Calculated properties

Compound, Case, Theory, "Ge-Ge distance at the transition state (a bond that the reaction forms, shorter of two) [Å]", "Ge-Ge distance at the transition state (a bond that the reaction forms, longer of two) [Å]", "R(Ge-Ge) in the transition-state geometry, bond broken [Å]", Lower bound on the imaginary frequency of the transition state [cm^-1]
Si(110) surface with its remaining dangling bonds terminated by H, "reaction Ge2H6(g) → GeH3* + GeH3* (dissociative adsorption) at two bonded surface atoms (bare Ge and bare Ge), surface supercell of 1.25 nm²", r2SCAN+rVV10, 2.69, 2.77, 2.64, 152